Within DFT (r2SCAN), the (1 1 0) AlCuNiNb surface [F-43m] (6.3 Å thick film) is found to have a surface energy of 2.01 J/m2.
Within DFT (r2SCAN), Hf2TiNi2 [Immm] is found to have a lattice constant a of 3.319 Å, a lattice constant b of 5.769 Å, a lattice constant c of 8.565 Å, a density of 10.58 g/cm³, a mean distance to the nearest neighbour of 2.493 Å and a shortest distance between two atoms of 2.361 Å.
Ir₂TaZr₅ [P-4m2] was studied in DFT (r2SCAN), where its density of states within about 0.4 eV of the Fermi level equals 1.042 states/eV per atom and its energy of mixing from Zr3Ir and Ta3Ir in the Pm-3n structure equals 28.81 meV/atom.
the (1 0 0) Cu₂CsCl₂I surface [P2₁/m] (21.2 Å thick film) was studied in HSE12s, where its calculated smallest direct gap equals 3.787 eV.